Simulation summary

* (010)-oriented O4TaTi surface (space group Cmmm), 10.2 Å film: DFT-PBE surface energy 0.45 J/m²
* (11-20)-oriented AlAs5Ga2In2 surface (space group R3m), 4.2 Å film: SevenNet-l3i5 (machine-learned potential) surface energy 0.41 J/m²
* (10-10)-oriented CoRh surface (space group R-3m), 3.8 Å film: MACE-MPA-0 (machine-learned potential) surface energy 2.18 J/m²
* (110)-oriented Co2NiSi6 surface (space group Immm), 6.1 Å film: DFT (LDA) surface energy 1.61 J/m²
* ZrTi2N3 (space group Immm), (010) surface, 4.4 Å film: DFT-r2SCAN (remark: doubtful: it includes the strain energy of another functional's geometry) surface energy 1.51 J/m²
* bcc Fe (space group Im-3m), (001) surface, 14.2 Å film: PET-OMat-S (machine-learned potential) surface energy 2.67 J/m² [experiment: Fe (bcc, Im-3m): mean surface energy 2.1 J/m²]
* (001)-oriented Ru2Y5 surface (space group C2/c), 7.1 Å film: DFT-PBEsol surface energy 1.37 J/m²
* (0001)-oriented β-tin nitride surface (space group P63/m), 6.9 Å film: PBE+D3 (remark: doubtful: it includes the strain energy of another functional's geometry) surface energy 1.64 J/m²
* TiNb2CN2 (space group I4mm), (110) surface, 6.6 Å film: rev-vdW-DF2 (remark: doubtful: it includes the strain energy of another functional's geometry) surface energy 1.73 J/m²
* TaW2 (space group Fmmm), (100) surface, 6.4 Å film: DFT-PBEsol (remark: doubtful: the cell's symmetry or starting geometry may have kept it from a lower structure) surface energy 4.11 J/m²
* (110)-oriented ClCsITl surface (space group P4mm), 7.0 Å film: DFT-PBE surface energy 0.06 J/m²
* (010)-oriented AsIn3PSb surface (space group Imm2), 8.7 Å film: PBEsol+D3(BJ) (remark: doubtful: it includes the strain energy of another functional's geometry) surface energy 0.77 J/m²
* (110)-oriented copper diphosphide surface (space group P21/c), 7.1 Å film: DFT-PBE (remark: doubtful: it includes the strain energy of another functional's geometry) surface energy 0.74 J/m²
* (100)-oriented rutile ruthenium dioxide surface, 11.2 Å film: DFT-PBE surface energy 1.38 J/m²
* (0001)-oriented 2H-silver surface, 9.7 Å film: PBE+SOC (remark: doubtful: it includes the strain energy of another functional's geometry) surface energy 0.85 J/m² [experiment: Ag (Fm-3m): mean surface energy 1.13 J/m² (solid-vapor)]
* (001)-oriented orthorhombic cobalt ditelluride surface, 5.9 Å film: MACE-MPA-0 (machine-learned potential) surface energy 0.58 J/m²
* HfVN2 (space group P-6m2), (11-20) surface, 7.3 Å film: MACE-MPA-0 (machine-learned potential) surface energy 1.86 J/m²
* (311)-oriented cubic strontium fluoride surface (space group Fm-3m), 10.6 Å film: DFT (LDA) (remark: doubtful: it includes the strain energy of another functional's geometry) surface energy 0.96 J/m² [experiment: SrF2 (fluorite, Fm-3m): surface energy 0.356 J/m² (controlled cleavage)]
* (001)-oriented alpha-lanthanum dicarbide surface, 16.3 Å film: PBE+D3(BJ) (remark: doubtful: it includes the strain energy of another functional's geometry) surface energy 1.07 J/m²
* (11-20)-oriented Mg2N2Sr surface (space group P-3m1), 5.5 Å film: DFT-PBEsol (remark: doubtful: it includes the strain energy of another functional's geometry) surface energy 1.67 J/m²
* (110)-oriented CsCl-type cobalt aluminide surface, 3.9 Å film: DFT-PBE (remark: doubtful: it includes the strain energy of another functional's geometry) surface energy 2.22 J/m²
* (001)-oriented cubic dititanium carbide surface, 4.3 Å film: DFT (LDA) surface energy 2.29 J/m²
* WMo3N2 (space group Imm2), (100) surface, 6.3 Å film: DFT-PBEsol (remark: doubtful: it includes the strain energy of another functional's geometry) surface energy 2.45 J/m²
* (100)-oriented α-cristobalite germanium dioxide surface, 5.0 Å film: MACE-MPA-0+D3(BJ) (machine-learned potential) surface energy 0.60 J/m²
* (001)-oriented AgLi2Sn2 surface (space group I41/amd), 5.0 Å film: PET-MAD-S 1.6 (machine-learned potential) surface energy 0.95 J/m²
* (10-10)-oriented Al2GaInO6 surface (space group P-3m1), 11.0 Å film: PBE+D3(BJ) (remark: doubtful: it includes the strain energy of another functional's geometry) surface energy 1.31 J/m²
* (0001)-oriented TiW2 surface (space group P-3m1), 13.7 Å film: EAM (force field) surface energy 2.79 J/m²
* (10-10)-oriented N3TiZr2 surface (space group P-3m1), 5.5 Å film: DFT-PBE (remark: doubtful: it includes the strain energy of another functional's geometry) surface energy 2.68 J/m²
* Au2Cu (space group P-3m1), (0001) surface, 13.3 Å film: DFT-PBE (remark: doubtful: it includes the strain energy of another functional's geometry) surface energy 0.52 J/m²
* (110)-oriented Cu2TiZr surface (space group P4/mmm), 4.4 Å film: DFT-PBE surface energy 1.67 J/m²
* (111)-oriented fluorite-type In2Pt surface, 3.7 Å film: PET-OMAD-S (machine-learned potential) surface energy 0.79 J/m²
* (101)-oriented bismuth oxyselenide surface (space group I4/mmm), 3.7 Å film: DFT (LDA) surface energy 0.68 J/m²